Computed values

Ba3TiO5 in P4/ncc, tetragonal by the study of doping limits (r²SCAN, against HSE06's band edges) => n-type Fermi-level pinning position below the conduction band edge -0.01 eV